Calculated properties

| Compound | Case | Method | Remark | Initial-state oxygen 1s core-electron binding energy minus its mean value in the film without defects [eV] | Change in the atom's initial-state O 1s binding energy on introducing the defect [eV] |
|---|---|---|---|---|---|
| amorphous In-Zn oxide (In:Zn = 5:1) | O atom (bonded to 3 In; 2.85 Å from the defect) at interstitial H (charge +1; as a hydroxyl; nearest metals In at 2.5 Å, In at 2.6 Å, In at 2.7 Å, In at 2.8 Å and Zn at 2.9 Å) | r²SCAN | not checked against measurements; a learned potential made the glass; without the cell's charged background, about 0.2 eV higher per unit of positive charge; with the core hole its sign may differ | -0.13 | -0.03 |